TaB2 (P6/mmm), O trapped at a vacancy of B, O next to 1 B by DFT-r2SCAN (remark: the real crystal is probably full of vacancies, unlike this ideal one) => shortest O-B distance 1.39 Å, distance of O from the nearest ideal B site (a vacated one) 0.94 Å
cubic indium phosphide (#216), P-P pair (P_In–P_In), charge +1, spin 1/2, about C1 symmetry, nucleus: P with 4 In at 2.56 to 2.59 Å, 4.21 Å from the atom with the most spin by r2SCAN on HSE06 geometries (remark: this charge is never the stable one; the isotropic part lacks core polarization) => isotropic ³¹P hyperfine coupling a 101 MHz, axial ³¹P hyperfine coupling b (A∥ = a + 2b) 7.80 MHz
isolated Cr adatom on the clean (010) surface of NiSi (space group Pnma, shortest axis b) by RPBE (remark: the same calculation in r2SCAN+rVV10 missed its lab check on metal adatoms; the adatom is metastable, as it's lower once it enters or rearranges the surface; the thin slab distorts; the surface is metastable, as it has a lower form) => adsorption energy from the free atom (negative if bound) -3.296 eV
amorphous phase of In-Ga-Zn-O with 1:1:4 cation stoichiometry, In atom (bonded to 5 O; to 6 O without the defect; 2.78 Å from the defect) at an O vacancy holding two H (charge 0; as two H on metals; the missing O was bonded to 2 In and 2 Zn; nearest metals In at 2.0 Å, Zn at 2.1 Å, Zn at 2.2 Å, In at 2.9 Å and Ga at 3.1 Å) by HSE06 on r2SCAN geometries (remark: such values missed their lab check, which had only other elements; a learned potential made the glass) => quadrupole coupling C_Q of ¹¹⁵In 294 MHz
sulfur on the oxygen site near the a-Al2O3/1L-MoS2 interface, 3.6 Å into the amorphous Al2O3 from interface 1, at a site bonded to 3 Al, Fermi level at the VBM of monolayer MoS2, against orthorhombic S8 and O2 molecules by HSE06+D3(BJ) (remark: one site in one model; not checked against measurements) => formation energy (charge 0) 3.86 eV
H2SO4-induced splitting of WO2(OH)-OWO2OH (WO3 model cluster) at its W–O bond under aqueous conditions, reactants plus 3 explicit H2O, preformed etchant complex conc. 1 M, incoming group attaches to the metal first by ωB97M-V/SMD//B3LYP-D4 (remark: this method missed its lab check; the change with temperature is unreliable; the metal has fewer neighbors than in many solids, so may react far more easily than its film; the metal may hold too few waters; ωB97M-V's barriers on metals are below measured ones; forms with a further bridge, which can be much lower, were left out) => Gibbs energy barrier at 80 °C (largest rise from the reactants or any minimum reached first) 36.7 kJ/mol, log10 of the Eyring rate per bond in s⁻¹ (80 °C, 1 mol/L of preassociated etchant) 7.4, Gibbs energy barrier at 160 °C (largest rise from the reactants or any minimum reached first) 37.3 kJ/mol, log10 of the Eyring rate per bond in s⁻¹ (160 °C, 1 mol/L of preassociated etchant) 8.5
a-Si3N4 terminated by F (4.3 nm⁻²) and NH (4.3 nm⁻²), C atom (bonded to H, N and C; one of 2 alike) of intact adsorbed pyridine, θ = 0.86 nm⁻² by r2SCAN on r2SCAN+rVV10 geometries (remark: one small patch, and a learned potential made the glass; the surface is metastable, as it has a lower form) => Bader charge of C (ground state) 0.48 e
4H-silicon carbide, Ga-F pair (Ga_Si–F_i), 4H phase, q = 0, Si lattice site with 4 Si–C distances of 1.89–1.90 Å by DFT-r2SCAN (remark: such values missed their lab check) => initial-state Si 2p binding-energy shift from the perfect crystal (mean over 2 atoms 3.3 Å from the defect's centre) -0.15 eV, initial-state C 1s binding-energy shift from the perfect crystal (mean over 2 atoms 3.3 Å from the defect's centre) 0.14 eV, initial-state Si 2p binding-energy shift from the perfect crystal (one atom 3.5 Å from the defect's centre) 0.02 eV, initial-state C 1s binding-energy shift from the perfect crystal (mean over 2 atoms 3.5 Å from the defect's centre) 0.19 eV
θ-Al2O3 (C2/m), N on O's site, charge +2, at a 3-fold site of O, C1 symmetry, local vibrational mode: the only one, mainly a stretch of O-N by HSE06 at r2SCAN's lattice (remark: its lab check passed, but had no case like this) => harmonic wavenumber 1127 cm-1
InGaZnO4 (amorphous, surface OH: 6.9 nm⁻²), band of the bend of OH bonded to Ga and In (mixed with the bend of OH bonded to two Zn; the 3rd highest in wavenumber of 3 such; one mode per cell) at the reacting site before the step O-H* + O-AlMe2* → (O)2AlMe* + CH4 (earlier: AlMe3 monomer binds at O-H and loses Me as CH4), computational cell 1.2 nm² in area by r2SCAN+rVV10 (remark: one small patch, and a learned potential made the glass; noisy force constants) => share of the named motion in the band 49 %
the aqueous oxidation of the Ge-H bond of Ge(SiH3)3-H (a cluster model of SiGe) by ClO⁻, 3 further explicit waters, etchant at 1 mol/L, one-step oxidation by ωB97M-V/SMD//B3LYP-D4 (remark: this method missed its lab check; B3LYP-D4 and ωB97M-V disagree, so the saddle may be misplaced; only the oxidant's O transfer was searched, and its Cl transfer may be much faster; ωB97M-V's barriers for Ge and SiGe are far above those from measured etch rates) => gas-phase electronic part of the Gibbs energy barrier at 25 °C 58.2 kJ/mol, continuum solvation part of the Gibbs energy barrier at 25 °C 11.7 kJ/mol, zero-point part of the Gibbs energy barrier at 25 °C -5.0 kJ/mol, thermal enthalpy part of the Gibbs energy barrier at 25 °C 4.4 kJ/mol, entropic (-TΔS) part of the Gibbs energy barrier at 25 °C 43.9 kJ/mol
RhCl(CO)2(ads) → RhCl(CO)(ads) + CO(ads) on Zn-covered Rh(111), initial Zn coverage 15.9 atoms nm⁻², slab area 1.01 × 10⁻¹⁴ cm² per cell by harmonic transition-state theory on r2SCAN+rVV10//rev-vdW-DF2 (remark: the same calculation in rev-vdW-DF2 missed its lab check on clean surfaces' barriers; the slab's lower magnetic state isn't used; may be too fast, as any rise to the separated fragments isn't counted) => log10 of the reaction probability per collision from the gas (300 °C) 0.0
anatase TiO2 (101) (bulk I41/amd, free-standing slab, 6 cation layers), 2×1 cell, bare, 1 La on Ti sites and 1 F on O sites per 39 Å² cell, dopants in the outermost cation layer by r2SCAN+rVV10 (remark: this method missed its lab check) => segregation energy from the film's middle (negative if favorable) -1.793 eV per La
α-cristobalite SiO2(101) with 4.9 single silanols per nm², reaction O-SiHCl2* + NH3 → O-SiCl2(NH2)* + H2 (co-reactant's ligand exchange; following O-H* + SiHCl3 → O-SiHCl2* + HCl; the grafted Si is bonded to one O of the surface), 1.63 nm² cell by HSE06-D3(BJ)//r2SCAN+rVV10 with a ωB97M-V cluster correction (remark: r2SCAN+rVV10 missed its lab check on barriers) => activation barrier (from the adsorbed state) 1.68 eV, transition-state energy (relative to the separated reactants) 0.99 eV, reverse barrier (from the adsorbed products) 1.79 eV
hexagonal lanthanum oxide (#164), Sc dopant on a La site, charge -1, spin 1/2, about Cs symmetry, nucleus: La with 7 O at 2.36 to 2.87 Å, 3.8 Å from the atom with the most spin, mean of 2 alike by DFT-HSE06 (remark: hardly checked against measurements for such a metal; the cell is far too small for this state; the orbital term is left out, and may be large; the isotropic part lacks core polarization) => principal ¹³⁹La hyperfine value (smallest in size) -1.62 MHz, principal ¹³⁹La hyperfine value (middle in size) -10.9 MHz, principal ¹³⁹La hyperfine value (largest in size) -12.5 MHz
interstitial H in a non-crystalline In-Al-Zn mixed oxide (In:Al:Zn = 3:1:2 by moles of metal), sample #6 (154 atoms), Fermi level at the CBM, relative to ½H2 by DD-PBE0 (remark: a learned potential made the glass; not checked against measurements; includes a lasting rearrangement of the glass) => formation energy at the most stable site (charge -1, as a hydroxyl beside two trapped electrons) -0.41 eV
mixed H/Cl-terminated Ge(100)-(2×1), made from the one-H-per-dimer-atom surface by replacing 3.1 H per nm² with Cl, periodic surface cell, 1.28 nm² in area by rev-vdW-DF2//r2SCAN+rVV10 (remark: r2SCAN+rVV10 missed its lab check on level shifts) => shift of the vacuum level from the unmodified surface (against the potential deep in the slab) 0.99 eV
post-reaction complex of the abstraction NbF5 + GeH3 → NbF4 + GeH3F in the gas phase, 2S+1 = 2 by ωB97X-D3(BJ) => entropy at 298 K and 1 bar relative to the separated reactants -128.2 J/(mol K), total Hirshfeld charge on the first reactant's atoms -0.35 e, net spin population on the first reactant's atoms 0.99
short-circuited SrVO3/PbZr0.5Ti0.5O3/SrVO3 (001) capacitor with a tetragonal P4mm film and SrO-terminated electrodes, cation-plane thickness 17, (Zr,Ti)O2 terminations, ordered Zr-Ti alloy, cubic SrVO3 perovskite electrodes strained to the film, idealized abrupt single-domain model by LDA on r2SCAN+rVV10 geometries (remark: not checked against measurements; sensitive to spin; carriers spilled into the film in r2SCAN+rVV10, so barriers and fields reflect a pinned band edge, not the interface) => out-of-plane electric field in the film (negative if it opposes the polarization) -4.9 MV/cm
C-type scandium oxide, Ru interstitial by r2SCAN with HSE06 band edges (remark: a lower state may be missing; such peaks were too low in GaN) => emission peak if radiative (hole capture at charge +1) 2.53 eV
amorphous phase of In-Ga-Zn-O with 2:1:2 cation stoichiometry, O atom (bonded to 1 Ga and 3 Zn; 3.44 Å from the defect) at interstitial H (charge -1; as a hydroxyl; nearest metals Zn at 2.4 Å, Zn at 2.5 Å, In at 2.7 Å, In at 2.9 Å and In at 3.0 Å) by DFT-r2SCAN (remark: such values missed their lab check; a learned potential made the glass; it may ionize in a larger cell; metals trap two of the electrons, and in HSE06 such forms are almost never as stable as charge +1; includes a lasting rearrangement of the glass; the sign means little, as η is near 1) => quadrupole coupling C_Q of ¹⁷O 2.92 MHz, field-gradient asymmetry η 0.95
the reaction MoF5* → MoF4* + F* on Si-terminated Mo3Si(110) precovered with 14.8 F per nm², 1.35 nm² cell by harmonic transition-state theory on RPBE//rev-vdW-DF2 (remark: the layer has a lower arrangement that the search missed; the surface itself rearranges; the layer rearranges into a higher form than its reference, and a lower one may exist; may include a further rebuilding of the surface; only an estimate, as no saddle converged; may be too fast, as any rise to the separated fragments isn't counted) => log10 of the reaction probability per collision from the gas (300 °C, if the layer doesn't block it) -30.4
HfF4(-111), reaction Hf* + F* + C2H6(g) → Hf(C2H5)* + HF(g) at a top Hf atom (originally bonded to 6 F), periodic surface cell, 1.78 nm² in area by rev-vdW-DF2//r2SCAN+rVV10 (remark: not checked against measurements) => reaction energy of the ligand's uptake 2.35 eV
amorphous oxide of Ga and Zn in the atomic ratio 1:5, O atom (bonded to 4 Zn; 3.32 Å from the defect) at an O vacancy holding one H (charge -1; as H on metal; the missing O was bonded to 5 Zn; nearest metals Zn at 2.0 Å, Zn at 2.0 Å, Zn at 2.2 Å, Zn at 2.4 Å and Zn at 2.5 Å) by HSE06 on r2SCAN geometries (remark: such values missed their lab check; a learned potential made the glass; it may ionize in a larger cell; metals trap two of the electrons, and in HSE06 such forms are almost never as stable as charge +1) => quadrupole coupling C_Q of ¹⁷O 3.47 MHz
Ge3≡Ge• dangling bond near the GeO2/Ge(001) interface, 1.5 Å into the Ge from interface 2, total charge 0, reaction: Ge• + HF → Ge-F + H by RPBE (remark: one path at one site in one model; not checked against measurements) => reaction energy from separated reactants to separated products 1.71 eV
zircon-type hafnium silicate, N-Ti pair (N_O–Ti_Hf), charge 0, spin 1/2, about Cs symmetry, nucleus: O with 1 Si at 1.63 Å and 2 Hf at 2.11 to 2.28 Å, 2.86 Å from the atom with the most spin, mean of 2 alike by DD-PBE0 on HSE06 geometries => isotropic ¹⁷O hyperfine coupling a -6.27 MHz, axial ¹⁷O hyperfine coupling b (A∥ = a + 2b) -3.09 MHz, net spin on the atom (in its Voronoi cell) 0.017 electrons
6-layer stack of WSe2 in AbA BcB CaC AbA CaC BcB stacking, site letters run upward through the stack, cations lowercase and anions uppercase by DFT (LDA) (remark: not checked against measurements; the LDA lacks long-range dispersion) => interlayer binding energy (per interface) 12.45 meV/Å²
freestanding monolayer h-BN, one impact of a neutral 25 eV Ar atom, normal incidence on a 0 K slab, aimed 0.1 Å off the highest B, the path missing an B at the top by 0.10 Å and an N at the top by 1.38 Å, z measured downward from the host's highest atom, negative above it by r2SCAN molecular dynamics (remark: one trajectory, not a mean) => depth of the projectile (at 1.2 fs) -3.47 Å, depth of the projectile (at 7.1 fs) -2.82 Å, depth of the projectile (at 13 fs) -2.18 Å, depth of the projectile (at 19.1 fs) -1.56 Å, depth of the projectile (at 24.4 fs) -1.16 Å, depth of the projectile (at 32.8 fs) -0.90 Å
fluorite calcium fluoride, Cd-vacancy pair (Cd_Ca–V_Ca), at the global minimum of its migration energy profile by DFT-PBEsol (remark: a rival form or path lies close; not checked against measurements) => relaxation volume (charge -2, Fermi level at the valence band top) 16.4 Å³, relaxation volume (charge -2, Fermi level at the conduction band bottom) -5.3 Å³
amorphous phase of In-Ga-Zn-O with 5:1:6 cation stoichiometry, O atom (bonded to 3 In and 1 Zn; 3.58 Å from the defect) at interstitial H (charge -1; as a hydroxyl; nearest metals Zn at 2.4 Å, In at 2.4 Å, Zn at 2.4 Å, In at 2.5 Å and Zn at 2.9 Å) by DFT-r2SCAN (remark: not checked against measurements; a learned potential made the glass; the structure isn't a minimum in HSE06; it may ionize in a larger cell; metals trap two of the electrons, and in HSE06 such forms are almost never as stable as charge +1; without the cell's charged background, about 0.2 eV higher per unit of positive charge; with the core hole its sign may differ) => initial-state O 1s binding-energy shift (relative to its element's mean in the defect-free film) -0.07 eV, initial-state O 1s binding-energy shift (relative to the same atom without the defect) 0.09 eV
an extra B atom in amorphous Ru50Ta50, in one cell, at the highest saddle of the easiest endless path, with nearby atoms Ru 1.97, Ru 2.00, Ru 2.00, Ta 2.25, Ru 2.51 Å away by DFT-r2SCAN (remark: a learned potential made the glass) => Bader charge of B -0.19 e, rough partial volume of B 9.1 Å³, largest displacement of a host atom (one of Ru) 0.55 Å
zircon-type ZrSiO4, Zr vacancy, total spin moment of 1 μB in the -1 charge state and 0 μB in the -2 charge state by HISS (remark: one charge is never the lowest (negative U); such barriers missed their lab check, and real ones can be far lower) => classical capture barrier from the configuration-coordinate curves (electron capture at charge -1) 2.22 eV, Marcus capture barrier (electron capture at charge -1) 1.98 eV, Marcus capture barrier (hole capture at charge -2) 0.04 eV